With DFT (PBEsol), we obtain for defect chalcopyrite ZnGa2S4 (I-4) a lowest optical phonon frequency at Γ (imaginary shown as negative) of 104.3 cm⁻¹, an ε∞ (isotropic average) of 6.255, a polarization-averaged long-wavelength refractive index of 2.501 and a refractive index difference ne − no of 0.024.

Calculations on ordered ZrS0.5Se1.5 (P-3m1) with PBE+D3(BJ) yield a lowest optical phonon frequency at Γ (imaginary shown as negative) of 12.30 cm⁻¹.